Calculated properties

crystal, space group, method, net magnetization [μB per atom]
KBa4Nb3S12, P21, r2SCAN+rVV10, 0.00
GeSi5P4, C2/m, DFT-r2SCAN, 0.00
BiPaO4, Pmmn, BEEF-vdW, 0.00
Ag2PbBr4, Cmmm, DFT-r2SCAN, 0.00
NaPH2S4, P21, r2SCAN+rVV10, 0.00
Cs2PO3, C2/m, DFT-r2SCAN, 0.00
Tl4IBr3, Im-3m, r2SCAN+rVV10, 0.00
SbSeCl, Pnma, r2SCAN+rVV10, 0.00